DFT results

When the band of the antisymmetric deformation of CH3 bonded to C (6 modes per cell) at the reacting site after the step O-H* + Hf(OEt)4 → O-Hf(OEt)3* + EtOH on SiO2(101) (α-cristobalite, 4.9 single silanols/nm²) (cell covering 1.6 square nanometres) is calculated with rev-vdW-DF2 (remark: not checked against measurements; the product may have lower forms), the IR intensity per cell with the field normal to the surface is 4.6 km/mol.